Computed values

Ca2Zn2S3Se (Pm) was studied in WC, where its hole mass (harmonic mean over directions) equals 0.532 m_e.

NbRuNiAl (I-4m2) (under 2 GPa pressure) was studied in PET-OMat-S (machine-learned potential) (remark: without LO-TO splitting), where its highest zone-center phonon frequency equals 327 cm-1.

When GeO2 (rutile, P42/mnm) is measured, the band gap is 4.68 eV. Within r2SCAN0, beta-cristobalite-type GeO2 (I-42d) is found to have a calculated smallest direct gap of 7.135 eV.

BeZn4S4Te (R3m) ([11-20] axis strained uniaxially by -3.6%) was studied in optB86b-vdW, where its calculated band gap equals 0.0 eV.

Within PBEsol, L12 NbRh3 (ε_biax = -1.5% in the (110) plane) (remark: without LO-TO splitting) is found to have a highest zone-center phonon frequency of 245 cm-1.

Within r2SCANh+SOC, Sr3AsP (Pmmn) is found to have a calculated band gap of 1.7 eV.

Within PET-OMat-S (machine-learned potential), TiRhAl2 (P4mm) is found to have a volume of 15 Å³/atom.

Within SevenNet-l3i5 (machine-learned potential), Rb5AgSOTe (P4mm) (remark: without LO-TO splitting) is found to have a highest zone-center phonon frequency of 509 cm-1.

ZrNb3Al2C2 (P3m1) was studied in PBEsol (remark: doubtful: the average over energy may be far from the value at the Fermi level itself, and can even change the other way), where its density of states within about 0.2 eV of the Fermi level equals 0.391 states/eV per atom.

Zr2Ag3 (P4/nmm) (+2% biaxial strain in the (100) plane) was studied in PBEsol, where its density of states within about 0.2 eV of the Fermi level equals 0.588 states/eV per atom and its mean in-plane stress, positive in tension equals 1.537 GPa.

Within PET-OMat-S (machine-learned potential), Co3NiGeSi3 (R3) is found to have a formation energy of -0.5 eV/atom.

Within HSE06, Li4Sr3SnGeN6 (Cm) is found to have a calculated band gap of 3.0 eV.

RbPbH2 (C2) was studied in HSE06, where its calculated smallest direct gap equals 2.159 eV and its hole mass (harmonic mean over directions) equals 1.230 m_e.

ZrMoZn4 (F-43m) was studied in PET-OMat-S (machine-learned potential), where its volume equals 15 Å³/atom.

Cs3TaS2Po2 (Fmm2) was studied in PBEsol, where its static dielectric constant equals 8.

Within LDA, N (P63/mmc) ([11-20] axis strained uniaxially by +1.5%) is found to have an energy relative to the unstrained cell of -0.014 meV/atom and a uniaxial stress, positive in tension of 0.040 GPa.